Computed values

ZnPt₂Mg (I4/mmm, No. 139); r2SCAN meta-GGA (remark: metallic, and in good metals electrons carry most of the heat); K/μ 2.42; longitudinal acoustic velocity 4.35 km/s; transverse sound velocity 2.25 km/s; average sound velocity 2.52 km/s; Debye temp. 306 K; minimum lattice contribution to the thermal conductivity 0.82 W m⁻¹ K⁻¹
Pd₄La₂Ca₃ (P2₁/c, No. 14); r2SCAN meta-GGA; worst-axis ρ0λ 43.6 ×10⁻¹⁶ Ω m²
Sn₃AgRh₄La₂ (P4̄m2, No. 115); r2SCAN meta-GGA; Im ε_inter at ħω = 3 eV 9.7; Im ε_inter at ħω = 5 eV 5.5
GaMnFe₂ (P4/mmm, No. 123); r2SCAN meta-GGA; unscreened Drude plasma energy 3.58 eV; smallest principal Drude plasma energy ħω_p 3.22 eV; lowest bulk plasmon energy 18.09 eV; −ε′/ε″ (633 nm) 0.23; percentage of solar radiation absorbed by an opaque slab 38 %; luminous transmittance of a 10 nm thick film 22 %
Zn₃Au₄MgY₂ (P4̄m2, No. 115); r2SCAN meta-GGA; Im ε_inter at ħω = 0.5 eV 115; Im ε_inter at ħω = 0.75 eV 57; Im ε_inter at ħω = 1 eV 29; Im ε_inter at ħω = 1.25 eV 19; Im ε_inter at ħω = 1.5 eV 15; Im ε_inter at ħω = 2 eV 7.6
scandium oxysulfide (P3̄m1, No. 164); r2SCAN meta-GGA; formation energy -3.33 eV/atom [lab value: Sc2O2S (hexagonal, P63/mmc): formation enthalpy = -1828 kJ/mol, or -3.789 eV/atom (298 K)]
Mn₂GdO₅ (Pbam, No. 55); r2SCAN+U; effective electron mass in the c direction 1.8 m_0; electron mass parallel to the a-axis 20 m_0; effective electron mass in the b direction 24 m_0
PuCoSrO₅ (C2/c, No. 15); r2SCAN+U; Co magnetic moment 2.42 Bohr magnetons; Pu magnetic moment 2.13 Bohr magnetons
IrRuBaO₆ (P312, No. 149); r2SCAN meta-GGA; modulus of the ruthenium nuclear quadrupole coupling e²Qq/h 49.3 MHz; Ru NQR frequency ν_NQR (highest line) 14.8 MHz; principal EFG component Vzz at the O site -5.34 ×10²¹ V/m²; O quadrupolar asymmetry parameter ηQ 0.98; modulus of the oxygen nuclear quadrupole coupling e²Qq/h 3.30 MHz; O NQR frequency ν_NQR (highest line) 0.877 MHz
PtCu₂Si (Immm, No. 71); r2SCAN meta-GGA; elastic stiffness C11 222 GPa; elastic stiffness C12 227 GPa; elastic stiffness C13 151 GPa; elastic stiffness C22 274 GPa; elastic stiffness C23 118 GPa; elastic stiffness C33 261 GPa
Zn₂AgTa (P4/mmm, No. 123); r2SCAN meta-GGA; Ta 5d PDOS at EF (states/eV/Ta atom) 0.66; Ag 4d PDOS at EF (states/eV/Ag atom) 0.035; Zn 3d PDOS at EF (states/eV/Zn atom) 0.011
VTaCu₆Se₈ (P4̄m2, No. 115); r2SCAN+SOC; r2SCAN+SOC band gap 1.08 eV
Ta2Nb3Fe (Cmmm); r2SCAN meta-GGA; maximum sphere-projected spin moment 2.01 Bohr magnetons
CsLiRhF6 (P312); r2SCAN meta-GGA; modulus of the lithium nuclear quadrupole coupling e²Qq/h 0.057 MHz; Li NQR frequency ν_NQR (highest line) 0.029 MHz; principal EFG component Vzz at the Rh site -25.6 ×10²¹ V/m²; Rh quadrupolar asymmetry parameter ηQ 0.14; principal EFG component Vzz at the F site 17.3 ×10²¹ V/m²; F quadrupolar asymmetry parameter ηQ 0.13
Ni₇Y₃B₂ (R3̄m, No. 166); r2SCAN meta-GGA; formation energy -0.47 eV/atom
Zn₂CuV (P4/mmm, No. 123); r2SCAN meta-GGA; modulus of the copper nuclear quadrupole coupling e²Qq/h 12.9 MHz; Cu NQR frequency ν_NQR (highest line) 6.43 MHz; principal EFG component Vzz at the Zn site -1.81 ×10²¹ V/m²; Zn quadrupolar asymmetry parameter ηQ 0.00; modulus of the zinc nuclear quadrupole coupling e²Qq/h 5.35 MHz; Zn NQR frequency ν_NQR (highest line) 1.60 MHz
SrAg7Zn5 (Imm2); r2SCAN meta-GGA; formation energy -0.14 eV/atom
GaCaSb (Pnma, No. 62); r2SCAN+rVV10; energy above hull (E_hull) 124 meV per atom; atomisation energy per atom 3.35 eV/atom; density 4.63 g/cm^3; spin-orbit-corrected formation energy per atom -0.666 eV/atom
Sn₁₂Co₄Ca (Im3̄, No. 204); r2SCAN meta-GGA; DOS at EF 0.54 per eV per atom
C₁₈H₂₄O₂ (P1̄, No. 2); r2SCAN+rVV10; elastic stiffness C44 6.9 GPa; elastic stiffness C55 11.5 GPa; elastic stiffness C66 11.2 GPa; elastic stiffness C14 2.6 GPa; elastic stiffness C15 11.0 GPa; elastic stiffness C16 11.4 GPa
C₂₂H₂₆Br₂CuN₂O₄ (P1̄, No. 2); HSE06 hybrid DFT; calculated band gap Eg 3.21 eV
Mn4FeCo3 (Immm); r2SCAN meta-GGA; elastic stiffness C44 64.9 GPa; elastic stiffness C55 134 GPa; elastic stiffness C66 127 GPa
NiBiLa₂O₆ (P2₁/c, No. 14); r2SCAN+U; incompressibility 142 GPa
AgHBr₃ (P1̄, No. 2); r2SCAN+rVV10; formation energy -0.25 eV/atom